DFT results

hexagonal Mg3(BO3)F3 (No. 176), temperature: 600 K
functional: DFT (r2SCAN)
ω at 50% κph accumulation: 135 cm^-1
ω at 90% κph accumulation: 319 cm^-1

rhombohedral CaGe(SO4)3 (No. 161)
functional: hybrid DFT (HSE06)
optical permittivity ε_opt: 2.47
optical refractive index: 1.57
birefringence: 0.002
below-gap reflectance: 0.049
high-frequency polarizability α∞: 17.9 Å³ per formula unit

monoclinic Rb2NaMnO4 (No. 11)
functional: hybrid DFT (HSE06)
optical permittivity ε_opt: 2.77
optical refractive index: 1.67
birefringence: 0.028
below-gap reflectance: 0.062
high-frequency polarizability α∞: 12.3 Å³ per formula unit

BiAsTeSe2 (R3m), at 300 K
functional: r2SCAN+rVV10
median mean free path (MFP) of heat-conducting phonons: 23 nm
median speed of heat-carrying phonons: 1.6 km s⁻¹
κ-weighted median phonon relaxation time: 13 ps

tetragonal ordered CdTe0.5Se0.5 (No. 115)
functional: r2SCAN+rVV10 and r2SCAN
phonon frequency ω of the mode with the highest Raman intensity: 134 cm^-1
integrated intensity of the strongest Raman line as a percentage of the total: 80
absolute Raman scattering efficiency of the strongest line: 600 ×10⁻⁹ per cm per sr
Raman scattering efficiency integrated over the whole spectrum: 750 ×10⁻⁹ per cm per sr
⟨ε∞⟩: 7.11

hexagonal EuTl2 (No. 194)
functional: DFT (r2SCAN)
europium phonon band centre: 70 cm^-1
thallium phonon band centre: 69 cm^-1

orthorhombic Y4O4S3 (No. 38), free holes
functional: HSE06 + SOC
maximum S²σ/τ at room temperature: 6.6 ×10¹⁰ W/(m K² s)
maximum S²σ/τ at 600 K: 18 ×10¹⁰ W/(m K² s)
maximum S²σ/τ at 900 K: 31 ×10¹⁰ W/(m K² s)

rhombohedral tribarium tungstate (No. 148), free holes
functional: r2SCAN + SOC
remark: The holes are so heavy that they may hop rather than move in bands, which the calculation assumes
S at carrier concentration 1e+18 cm⁻³ and T = 600 K: 847 μV K⁻¹
S at carrier concentration 1e+19 cm⁻³ and T = 600 K: 648 μV K⁻¹
S at carrier concentration 1e+20 cm⁻³ and T = 600 K: 450 μV K⁻¹
S at carrier concentration 1e+21 cm⁻³ and T = 600 K: 254 μV K⁻¹

cubic potassium hexachloromanganate(II) (No. 229)
functional: r2SCAN+U+rVV10
remark: has imaginary modes
maximum imaginary frequency in the phonon spectrum (given as negative): -36 cm^-1
frequency of the highest phonon mode: 237 cm^-1
highest LO phonon frequency at Γ: 237 cm^-1

SrCaZnAsP (Cmc21)
functional: HSE06 + SOC
undoped electrical conductivity over relaxation time at 900 K: 0.00091 ×10¹⁸ per Ω m s

monoclinic Ba3Ho2Cu2PtO10 (No. 12)
functional: DFT (r2SCAN)
phonon free energy Fph(50 K): 53 meV atom⁻¹
phonon free energy Fph(100 K): 50 meV atom⁻¹
phonon free energy Fph(200 K): 38 meV atom⁻¹
phonon free energy Fph(298 K): 16 meV atom⁻¹
phonon free energy Fph(600 K): -88 meV atom⁻¹
phonon free energy Fph(1000 K): -283 meV atom⁻¹

Ba3Al5 (P63/mmc)
functional: DFT (r2SCAN)
% change in a per 1% change in cell volume: 0.37
percent change in lattice parameter c per 1% change in volume: 0.25

BaCaMgSb2 (Cmc21)
functional: r2SCAN + SOC
remark: The undoped crystal's own electrons and holes change the coefficient by 10 μV/K or more up to 10¹⁸ per cm³ at 600 K and up to 10¹⁹ at 900 K, and the second set's often at heavier doping and lower temperature too. Those values hang on the gap, and on giving electrons and holes the same relaxation time. r2SCAN usually makes a gap too narrow. HSE06 gives these bands a gap of 0.64 eV
thermoelectric power of the undoped crystal parallel to the c axis at room temperature: 595 μV K⁻¹
thermoelectric power of the undoped crystal parallel to the c axis at 600 K: 334 μV K⁻¹
thermoelectric power of the undoped crystal parallel to the c axis at 900 K: 240 μV K⁻¹

RbLiF2 (C2/c)
functional: DFT (r2SCAN)
RMS atomic displacement (F, a axis, 298 K): 0.145 Å
rms displacement u_rms of F along [010] at T = 298 K: 0.154 Å
rms displacement of F along c at 298 K: 0.137 Å

anti-ThCr2Si2-type Gd2BiO2
functional: DFT (r2SCAN)
dν/dP of the highest-wavenumber mode: 6.3 cm-1/GPa
mode Grüneisen parameter of the highest-frequency phonon: 0.88
minimum Grüneisen coefficient of vibrational modes with wavenumbers of at least 50 cm-1: 0.7
bulk modulus B: 71 GPa

B32 NaIn, conduction electrons
functional: r2SCAN + SOC
remark: The undoped crystal's own electrons and holes change the coefficient by 10 μV/K or more up to 10²¹ per cm³ at 300 K, up to 10²¹ at 600 K and up to 10²¹ at 900 K, and the second set's often at heavier doping and lower temperature too. Those values hang on the overlap, and on giving electrons and holes the same relaxation time. r2SCAN can close a real gap. HSE06 gives these bands no gap
S at carrier concentration 1e+18 cm⁻³ and T = 600 K: -24 μV K⁻¹
S at carrier concentration 1e+19 cm⁻³ and T = 600 K: -25 μV K⁻¹
S at carrier concentration 1e+20 cm⁻³ and T = 600 K: -27 μV K⁻¹
S at carrier concentration 1e+21 cm⁻³ and T = 600 K: -38 μV K⁻¹

rhombohedral Li4Pt3Si (No. 155), free holes
functional: HSE06 + SOC
S at carrier concentration 1e+18 cm⁻³ and T = 900 K: 5 μV K⁻¹
S at carrier concentration 1e+19 cm⁻³ and T = 900 K: 5 μV K⁻¹
S at carrier concentration 1e+20 cm⁻³ and T = 900 K: 5 μV K⁻¹
S at carrier concentration 1e+21 cm⁻³ and T = 900 K: 6 μV K⁻¹

tetragonal Ag2ZnO4 (No. 88), free holes
functional: HSE06 + SOC
S at carrier concentration 1e+18 cm⁻³ and T = 900 K: 823 μV K⁻¹
S at carrier concentration 1e+19 cm⁻³ and T = 900 K: 625 μV K⁻¹
S at carrier concentration 1e+20 cm⁻³ and T = 900 K: 426 μV K⁻¹
S at carrier concentration 1e+21 cm⁻³ and T = 900 K: 228 μV K⁻¹

monoclinic barium tellurate (No. 14)
functional: DFT (r2SCAN)
highest LO frequency of the IR-active modes: 780 cm^-1

orthorhombic magnesium sulfate (No. 62)
functional: DFT (r2SCAN)
RMS atomic displacement (Mg, a axis, 298 K): 0.098 Å
rms displacement u_rms of Mg along [010] at T = 298 K: 0.093 Å
rms displacement of Mg along c at 298 K: 0.102 Å
RMS atomic displacement (S, a axis, 298 K): 0.065 Å
rms displacement u_rms of S along [010] at T = 298 K: 0.075 Å
rms displacement of S along c at 298 K: 0.068 Å

hexagonal CuAuGa2O4 (No. 187)
functional: hybrid DFT (HSE06)
optical permittivity ε_opt: 5.77
optical refractive index: 2.40
birefringence: 0.373
below-gap reflectance: 0.170
high-frequency polarizability α∞: 13.4 Å³ per formula unit

orthorhombic palladium selenite (No. 62), temperature: 600 K
functional: DFT (r2SCAN)
phonon thermal conductivity: 3.1 W/m-K
lattice thermal conductivity κ_pure of isotopically pure material: 3.2 W/m-K
lattice thermal conductivity of a polycrystal with 100 nm grains: 2.5 W/m-K
lattice thermal diffusivity: 1.1 mm²/s
isochoric volumetric heat capacity: 2.75 MJ/(m³ K)
heat-capacity-weighted phonon–phonon linewidth in per cent of frequency: 4.0

monoclinic MnTeSe4 (No. 12)
functional: r2SCAN+rVV10
RMS atomic displacement (Se, a axis, 298 K): 0.123 Å
rms displacement u_rms of Se along [010] at T = 298 K: 0.104 Å
rms displacement of Se along c at 298 K: 0.117 Å

InAsSe (Pnma), holes
functional: HSE06 + SOC
S at carrier concentration 1e+18 cm⁻³ and T = 600 K: 633 μV K⁻¹
S at carrier concentration 1e+19 cm⁻³ and T = 600 K: 435 μV K⁻¹
S at carrier concentration 1e+20 cm⁻³ and T = 600 K: 247 μV K⁻¹
S at carrier concentration 1e+21 cm⁻³ and T = 600 K: 84 μV K⁻¹